Calculated properties

CdHgTe2 [P4/mmm], 1 + 1 superlattice by r²SCAN -> calculated band gap Eg 0.0 eV